DFT results

Calculations on Ni_Si in sinoite (Si₂N₂O) (charge -2, spin 1, about C1 symmetry, nucleus: Si with 1 O at 1.57 Å and 3 N at 1.74 to 1.75 Å, 3.06 Å from the atom with the most spin) with r2SCAN on HSE06 geometries (remark: the isotropic part lacks core polarization) yield an isotropic ²⁹Si hyperfine coupling a of -9.47 MHz and an axial ²⁹Si hyperfine coupling b (A∥ = a + 2b) of -0.90 MHz. With optB88-vdW//rev-vdW-DF2, we obtain for the elementary step SiH₂N(CH₃)₂* → SiHN(CH₃)₂* + H* at the Co/Si-terminated (110) surface of CoSi₂ (remark: not checked against measurements) a reaction energy (each species adsorbed separately) of 0.09 eV. With PBE0-D3(BJ) on r2SCAN+rVV10 geometries, we obtain for the reaction Se-Se + H2O → Se-OH + H-Se of one molecule with one Se-Se bond in non-crystalline As₂Se₃ (at one typical 2.37 Å bond, attacked Se bonded to 1 Se and 1 As, leaving Se bonded to 1 Se and 1 As at 101° to the bond) (remark: a learned potential made the glass) a calculated gap of the cell at Γ (before the molecule comes) of 2.58 eV, a calculated gap of the cell at Γ (with the molecule beside it, before it reacts) of 2.51 eV, a calculated gap of the cell at Γ (at the transition state) of 2.62 eV and a calculated gap of the cell at Γ (in the product) of 2.59 eV. With r2SCAN-D4//ωB97X-D3(BJ), we obtain for dissociative electron attachment to Pt(OH)(hexafluoroacetylacetonate) in the gas phase, giving Pt(OH) + the hexafluoroacetylacetonate anion (hfac: hexafluoroacetylacetonato) (remark: not checked against measurements) a thermochemical threshold energy at 0 K of -0.31 eV. With transition-state theory on PBEsol with r2SCAN+rVV10's prefactor, we obtain for a single Ag adatom on Mo(110) under 3% of biaxial compression (remark: not checked against measurements) a rate per path of hopping in the easiest direction (25 °C) of 7e+08 s⁻¹, a rate per path of hopping in the easiest direction (100 °C) of 2.9e+09 s⁻¹, a rate per path of hopping in the easiest direction (250 °C) of 1.4e+10 s⁻¹ and a rate per path of hopping in the easiest direction (400 °C) of 3.4e+10 s⁻¹. With r2SCAN+rVV10, we obtain for the reaction In-O-H* + TiCl4 → In-O-TiCl3* + HCl (next cycle's ligand exchange; following O-H* + InMe3 → O-InMe2* + CH4 and then O-InMe2* + H2O → O-InMe(OH)* + CH4 and then O-InMe(OH)* + H2O → O-In(OH)2* + CH4; the grafted In is bonded to one O and one OH of the surface) on (101)-oriented alpha-cristobalite SiO₂ with a silanol number of 4.9 OH/nm2 (all single silanols) (1.63 nm² surface cell) (remark: the starting surface has a lower form) a calculated gap of the thin slab with its surface states (before the step) of 5.02 eV. With ωB97M-V/SMD//B3LYP-D4, we obtain for the first transition state in the aqueous cleavage of the Si-Si bond of Si(OH)3-Si(GeH3)3 (a cluster model of SiGe) by HF2⁻ (3 further explicit waters, etchant at 1 mol/L, associative path; at this point: Si-F forms) a Si-Si Wiberg bond order (bond to the leaving group) of 0.86, an intrinsic atomic orbital charge on the central Si of 1.58 e, an intrinsic atomic orbital charge on the leaving Si of -0.12 e and a Si-F Wiberg bond order (forming bond) of 0.18. Calculations on an O atom (bonded to 2 In and 2 Ga; to 2 In and 1 Ga without the defect; 3.02 Å from the defect) at an O vacancy (charge +2; the missing O was bonded to 1 In and 2 Ga; nearest metals Ga at 2.1 Å, Ga at 2.2 Å, In at 2.9 Å, In at 3.3 Å and Ga at 3.4 Å) in amorphous In-Ga mixed oxide with a molar In-to-Ga ratio of 1:2 with HSE06 on r2SCAN geometries (remark: such values missed their lab check; a learned potential made the glass) yield a quadrupole coupling C_Q of ¹⁷O of 2.00 MHz. Calculations on the aqueous reaction Si(CH3)2(OSiH3)(CH2CH2CF3) + H3PO4 → Si(CH3)2(CH2CH2CF3)(OP(O)(OH)2) + SiH3(OH) (undissociated molecules at 1 mol/L in pure water, no explicit solvent) with r2SCAN-D4/SMD//B3LYP-D4 (remark: checked against only a few measurements) yield a Gibbs energy of reaction at 25 °C of 5.3 kJ/mol. With r²SCAN, we obtain for an O atom (bonded to 2 In and 2 Zn; 2.93 Å from the defect) at interstitial H (charge +1; as a hydroxyl; nearest metals Zn at 2.4 Å, Zn at 2.5 Å, Zn at 2.5 Å, In at 2.8 Å and Zn at 2.9 Å) in amorphous In-Zn mixed oxide with a molar In-to-Zn ratio of 2:1 (remark: not checked against measurements; a learned potential made the glass; without the cell's charged background, about 0.2 eV higher per unit of positive charge; with the core hole its sign may differ) an initial-state O 1s binding-energy shift (relative to its element's mean in the defect-free film) of -0.02 eV and an initial-state O 1s binding-energy shift (relative to the same atom without the defect) of 0.15 eV. Calculations on an O atom (of a hydroxyl; neighbours Ga at 1.91 Å (which has 5 O), Ga at 1.96 Å (5 O); H at 0.986 Å; 0.99 Å from the defect) at interstitial H (charge -1; as a hydroxyl; nearest metals Ga at 2.4 Å, Ga at 2.5 Å, Ga at 2.5 Å, Ga at 2.7 Å and Ga at 2.8 Å) in amorphous In-Ga mixed oxide with a molar In-to-Ga ratio of 1:5 with HSE06 on r2SCAN geometries (remark: such values missed their lab check; a learned potential made the glass; metals trap two of the electrons, and in HSE06 such forms are almost never as stable as charge +1) yield a quadrupole coupling C_Q of ¹⁷O of 6.82 MHz and a field-gradient asymmetry η of 0.52. Calculations on the Ca_Ga–Cd_Ga center in GaN (charge -1, spin 1/2, about Cs symmetry, nucleus: Ga with 4 N at 1.90 to 1.94 Å, 1.9 Å from the atom with the most spin, mean of 2 alike) with HSE06 (remark: the isotropic part lacks core polarization) yield an isotropic ⁶⁹Ga hyperfine coupling a of -93.8 MHz and an axial ⁶⁹Ga hyperfine coupling b (A∥ = a + 2b) of -1.16 MHz. With r²SCAN, we obtain for a Ga atom (bonded to 4 O; 3.91 Å from the defect) at an O vacancy (charge 0; the missing O was bonded to 2 Ga and 1 Zn; nearest metals Ga at 1.7 Å, Zn at 1.7 Å, Ga at 2.4 Å, Ga at 3.2 Å and Ga at 3.5 Å) in amorphous Ga-Zn oxide (Ga:Zn = 2:1) (remark: such values missed their lab check; a learned potential made the glass) a quadrupole coupling C_Q of ⁷¹Ga of 24.1 MHz and a field-gradient asymmetry η of 0.49. With r2SCAN on HSE06 geometries, we obtain for the Si_Hf–Va_O center in hafnon (HfSiO₄) (charge -1, spin 1/2, about C1 symmetry, nucleus: Si with 3 O at 1.74 to 1.76 Å, part of the defect and with the most spin) a net spin on the atom (in its Voronoi cell) of 0.633 electrons. Calculations on the reaction ScI3* → Sc vacancy + ScI3(g) at a top Sc atom (originally bonded to 6 F) on ScF₃(100) surface at a six-coordinate site (surface unit cell of 1.62 nm²) with HSE06-D3(BJ)//r2SCAN+rVV10 (remark: not checked against measurements; a state may be metastable; includes a rearrangement of the surface; the vacancy's form may be peculiar to r2SCAN+rVV10) yield a desorption energy of the etch product of 4.61 eV. Calculations on the Si_N–Si_N center in beta-Si₃N₄ (charge -2, on the N site with 3 Si at 1.73 to 1.74 Å, atom: Si with 3 Si at 2.15 to 2.20 Å, part of the defect) with r²SCAN yield a Bader charge of Si (ground state) of 0.91 e and a change in the Bader charge of Si (from the perfect crystal) of -2.17 e.